DFT results

* Y3Co2Pb3 [C2/m]: MACE-MPA-0 (machine-learned potential) min. optical phonon freq. at Γ (imag. as negative) 49.49 cm⁻¹
* K3Na2AuO2Te [P-4m2]: r2SCAN+D3(BJ)-ATM min. optical phonon freq. at Γ (imag. as negative) 42.12 cm⁻¹, average high-frequency dielectric constant 3.311, static refractive index n(0) averaged over directions 1.820
* C18H16S2 [P21/c, no. 14], at 4.5 GPa: rVV10 min. optical phonon freq. at Γ (imag. as negative) 55.62 cm⁻¹
* Ag8Cu [P-3m1, no. 164]: EAM (force field) min. optical phonon freq. at Γ (imag. as negative) 24.91 cm⁻¹
* BiTl2FeO6 [R3, no. 146]: PBEsol (remark: not the ground state) min. optical phonon freq. at Γ (imag. as negative) 72.18 cm⁻¹
* HfZrV4Mo2C6 [Pm, no. 6]: PET-OMat-S (machine-learned potential) min. optical phonon freq. at Γ (imag. as negative) 80.09 cm⁻¹
* GaAl4P4As [R3m]: PET-OMAD-S (machine-learned potential) min. optical phonon freq. at Γ (imag. as negative) 52.91 cm⁻¹
* Pu [Fddd, no. 70], +3.6% (010) biaxial strain, out-of-plane dimension fixed: MACE-MPA-0 (machine-learned potential) min. optical phonon freq. at Γ (imag. as negative) 117.1 cm⁻¹
* C3H9Br2IS [C2/c, no. 15], at 4 GPa: PET-MAD-S 1.6 (machine-learned potential) min. optical phonon freq. at Γ (imag. as negative) 26.11 cm⁻¹
* Ag3TlGa2Se6 [C2/m]: PET-OMAD-S (machine-learned potential) min. optical phonon freq. at Γ (imag. as negative) 46.75 cm⁻¹
* Ir5Ag [P4/mmm, no. 123]: optPBE-vdW min. optical phonon freq. at Γ (imag. as negative) 61.58 cm⁻¹
* Mn4AuC2As [P-6m2, no. 187]: HSE06 (remark: doubtful) min. optical phonon freq. at Γ (imag. as negative) 63.53 cm⁻¹
* Ta2Cd [I4/mmm, no. 139]: PET-OMat-S (machine-learned potential) min. optical phonon freq. at Γ (imag. as negative) 140.3 cm⁻¹
* Cr3Fe [Pm-3n, no. 223]: PET-OMat-S (machine-learned potential) min. optical phonon freq. at Γ (imag. as negative) 163.3 cm⁻¹
* SnS2, 2D form, under an in-plane biaxial strain of +2.4%: r2SCAN min. optical phonon freq. at Γ (imag. as negative) 194.5 cm⁻¹
* SrMgAg5 [I-4m2, no. 119]: PBEsol min. optical phonon freq. at Γ (imag. as negative) 66.69 cm⁻¹